DFT results

Ca5V3O13 (space group P63/m); r²SCAN, with HSE06's ε∞; ω_max(Γ) with LO–TO splitting: 949 cm⁻¹; negative-permittivity bandwidth in the 770–1250 cm⁻¹ range: 95.8 cm⁻¹
SrTa2O6 (space group Pnma); G0W0 with spin-orbit coupling; computed bandgap: 5.27 eV [experiment: band gap = 4.4 eV (orthorhombic)]
Li₂P₂S₆ (space group P2₁/c); DFT-HSE06; computed bandgap: 2.84 eV
Cu₂CdSnSe₂S₂ (space group C2), (100) surface; r²SCAN+rVV10 (remark: may be polar); γ_surf: 0.98 J/m²